DFT results

Compound  Symmetry  Theory  Remark  ΔH_mix relative to Nb2MoSi2 (P4/mbm) and V2MoSi2 (P4/mbm) [meV/atom]
orthorhombic Nb3VMo2Si4  #38  DFT-LDA  doubtful: it includes the strain energy of another functional's geometry  12.73